formula	space group	system	method	remark	result	experiment
Lu2Ru5B4	Fmmm	-	r2SCAN meta-GGA	-	crystallographic density D<sub>x</sub> 10.16 g/cm^3; ΔE vs. competing phases 76 meV per atom; E<sub>coh</sub> 6.42 eV/atom; DOS at the Fermi level 0.63 per eV per atom	-
Cu<sub>5</sub>S<sub>8</sub>Sc<sub>2</sub>Zn<sub>2</sub>	No. 6	element: Cu, temperature: 600, vacancies: 0	PET-MAD corrected by r²SCAN, by classical dynamics	-	E<sub>a</sub> for Cu diffusion (perfect lattice, DFT-corrected MLIP-MD) 0.31 eV	-
(0 0 1) BaOs<sub>2</sub>P<sub>2</sub> surface	No. 139	-	GGA-PBE	-	E<sub>vac</sub> − E<sub>F</sub> 1.36 eV	-
Si: silicon with 2 Si removed, in charge state +1, structure d0893d	-	-	our DFT code (PBEsol)	-	energy relative to the initial configuration -1.22 eV	-
ThRuAl	P-62m	-	r2SCAN meta-GGA	-	ΔH<sub>f</sub> -0.65 eV/atom	-
HfO2: the (−111) surface of monoclinic HfO2 with 4 H added and 1 O removed, structure 71fbc5	-	-	our DFT code (PBEsol)	-	energy relative to the initial configuration -0.71 eV	-
Y2Ti5AlSi2	I4/mmm	(001) surface	r2SCAN meta-GGA	-	specific surface energy 0.83 J m-2	-
chalcopyrite copper aluminum telluride	-	-	HSE06+D3	-	magnetic moment per atom 0.00 Bohr magnetons per atom	-
N<sub>5</sub>YZr<sub>3</sub>	No. 8	-	r2SCAN meta-GGA	-	volume 13.9 Å3/atom	-
Ba2MnH7	Imm2	-	HSE06 hybrid DFT	-	calculated VBM–CBM gap 2.68 eV	-
Ga-doped Si (10^20 cm⁻³) grown at 900 °C	-	-	HSE (25% exact exchange in Si, 33% in Ge) defect energies with mass action	-	decimal logarithm of the hole number density per cubic centimetre 20.00; log10(compensating charge concentration [cm^-3]) 14.61; dopant supersaturation 0.242 eV	-
Ag<sub>4</sub>Ca<sub>7</sub>Si<sub>4</sub>	No. 71	-	r2SCAN meta-GGA	-	magnetic moment per atom 0.00 Bohr magnetons per atom	-
Al-doped 4H-SiC (N_Al = 10^19.5 cm⁻³, T<sub>growth</sub> = 2175 °C, anion share = 1)	-	-	VASP (PBEsol)	in holes, at the solubility limit	common logarithm of the doping limit per cubic centimetre 20.68	-
GaN: GaN with 2 N added, in charge state +1, structure c8b57a	-	-	our DFT code (PBEsol)	-	energy relative to the initial configuration 0.10 eV	-
Y2Zr4Mo9Re3	P-3m1	(0001) surface, another cut	GGA-PBE	-	specific surface energy 2.08 J m-2	-
Li2BaI4	Cccm	(011) surface	r²SCAN+rVV10	-	specific surface energy 0.21 J m-2	-
As<sub>4</sub>Gd<sub>3</sub>Rh<sub>4</sub>	No. 47	-	r2SCAN meta-GGA	the magnetic order is undecided	largest site-resolved magnetic moment 7.05 μB; saturation magnetisation μ_0M_s 1.19 T; absolute value of the spin polarization at E<sub>F</sub> 10 %; ferromagnetic stabilization energy relative to the lowest competing magnetic order 2 meV per magnetic atom	-
AgLaO<sub>2</sub>	No. 166	-	r2SCAN meta-GGA	-	volume 19.4 Å3/atom	-
F<sub>6</sub>Na<sub>3</sub>Rh	No. 14	-	r2SCAN meta-GGA	-	crystallographic density D<sub>x</sub> 3.80 g/cm^3; ΔE vs. competing phases -55 meV per atom; E<sub>coh</sub> 3.98 eV/atom	-
PdCd	P4/mmm	(110) surface	r2SCAN meta-GGA	-	E<sub>vac</sub> − E<sub>F</sub> 4.19 eV	-
tantalum-doped WS<sub>2</sub> with a dopant concentration of 10^19.3 cm⁻³, grown at 900 °C and anion share 0	-	-	HSE06 defect energies with mass action	in holes, at the solubility limit	common logarithm of the doping limit per cubic centimetre 20.61	-
W Σ5(210) GB with both B and H	-	-	our DFT code (PBE)	-	excess energy per unit grain boundary area -1.26 J m-2; GB embrittlement potency -0.152 eV per solute; excess free volume per unit boundary area 0.558 angstrom	-
B1 zinc(II) oxide	-	-	PBE0	-	calculated VBM–CBM gap 3.42 eV	ZnO (wurtzite, P63mc): band gap 3.4 eV (300 K)
Ba<sub>3</sub>Cd<sub>2</sub>O<sub>9</sub>Zn<sub>4</sub>	No. 12	-	DFT-LDA	-	crystallographic density D<sub>x</sub> 7.11 g/cm^3	-
Fe<sub>2</sub>H<sub>15</sub>La<sub>3</sub>	No. 160	-	r2SCAN meta-GGA	-	ΔE vs. competing phases 2 meV per atom	-
AuPdRa<sub>2</sub>	No. 11	no spin	r2SCAN meta-GGA	-	volume 34.7 Å3/atom	-
pyrochlore La2Hf2O7	Fd-3m	-	r²SCAN+rVV10	-	ΔH<sub>f</sub> -3.90 eV/atom	-
(Li, Cd)-codoped CuBr (10^15.1 and 10^15 cm⁻³, respectively) grown at 350 °C and an anion share of 0.75	-	-	VASP (PBEsol with hybrid band edges)	-	decimal logarithm of the hole number density per cubic centimetre 16.10; acceptor ionisation energy 0.238 eV; dopant supersaturation -0.556 eV	-
Ir<sub>2</sub>MgV	No. 225	-	GGA-PBEsol	the magnetic order is undecided	magnetic moment per atom 0.22 Bohr magnetons per atom	-
Cu<sub>3</sub>Gd<sub>2</sub>Sn<sub>6</sub>	No. 107	-	r2SCAN meta-GGA	-	volume 22.6 Å3/atom	-
CoGeMg	No. 129	-	r2SCAN meta-GGA	-	crystallographic density D<sub>x</sub> 5.71 g/cm^3; ΔE vs. competing phases -1 meV per atom; E<sub>coh</sub> 3.64 eV/atom; DOS at the Fermi level 0.42 per eV per atom	-
Ge: the Ge(001) surface with 1 Cl, 1 Ge, 1 S and 2 H added, structure 7456bf	-	-	r2SCAN meta-GGA	-	energy relative to the initial configuration -0.26 eV	-